DFT results

1. Au5Al (space group #189): MACE-MPA-0 (machine-learned potential) lowest zone-center optical phonon frequency (negative if imaginary) 45.01 1/cm
2. zircon-type scandium vanadate (space group #141), lead at the scandium position (Pb_Sc), Pb doping level: 25%: r2SCAN+rVV10 (remark: doubtful: the moment doesn't fit the electron count, so bands are partly filled on this k-mesh) net spin magnetic moment per cell 0.825 Bohr magnetons, largest on-site spin moment 0.183 Bohr magnetons
3. Co8Si (space group #139): DFT (r2SCAN) average DOS within approximately ±0.4 eV of the Fermi level 0.752 states/eV per atom, spin polarization near EF -61.87 %, largest on-site spin moment 1.851 Bohr magnetons
4. Hf3N (space group #167), titanium at the hafnium position (Ti_Hf), 1 out of 24: DFT (r2SCAN) energy of substitution 0.14 eV
5. FeCo2Ni(110) (space group #99), thickness t = 3.5 Å: hybrid DFT (HSE06) magnetic moment per atom 1.95 Bohr magnetons per atom
6. Cd4HgSe2Te3 (space group R3m): PBEsol+D3(BJ) calculated band-gap energy 0.00 eV
7. Zr3Ti5PN7 (space group #5), two widely spaced dopants: DFT (r2SCAN) d_min(P–P) 5.348 angstrom
8. α-lithium magnesium nitride (space group #216), neutral vacant nitrogen site (Va_N), 48-atom host supercell: mBEEF largest on-site spin moment 0.012 Bohr magnetons
9. Ti5NbCo4 (space group P4/mmm): DFT (r2SCAN) length of lattice vector a 2.985 angstrom, lattice parameter c 15.94 angstrom, density 6.641 g cm⁻³, average nearest-neighbor distance 2.613 angstrom, shortest interatomic distance 2.577 angstrom
10. LaY3Lu2N6 (space group #5): DFT (PBEsol) E_form -1.75 eV atom⁻¹
11. VIrCoAl (space group F-43m): SevenNet-0 (machine-learned potential) C11 215.8 GPa, C12 212.2 GPa, C44 -157.2 GPa
12. Pb8S3SeTe4 (space group #166): DFT (r2SCAN) length of lattice vector a 8.882 angstrom, lattice parameter c 21.71 angstrom